{"compound": "Cu3Sn2Bi", "space_group": "P-3m1", "system": "As substituting for Sn (site 1 of 2), 25% As", "method": "WC", "density of electronic states g(E) within roughly 0.4 eV on either side of the Fermi level [states/eV per atom]": 0.399}
{"compound": "NiAl", "space_group": "Cmmm", "system": "Pd substituting for Ni, under -2% of biaxial strain in the (110) plane, 25% Pd", "method": "DFT-r2SCAN", "density of electronic states g(E) within roughly 0.4 eV on either side of the Fermi level [states/eV per atom]": 0.382}
{"compound": "Y5Gd", "space_group": "Amm2, No. 38", "method": "vdW-DF-cx+U", "density of electronic states g(E) within roughly 0.4 eV on either side of the Fermi level [states/eV per atom]": 1.581, "spin polarization near E_F [%]": -0.53, "largest atomic spin magnetic moment [Bohr magnetons]": 7.093}
{"compound": "Zr6ScMgSi8", "space_group": "C2, No. 5", "method": "DFT-PBE", "density of electronic states g(E) within roughly 0.4 eV on either side of the Fermi level [states/eV per atom]": 0.423, "ΔH_mix relative to ScZr3Si4 (Imm2) and MgZr3Si4 (Imm2) [meV per atom]": 7.489}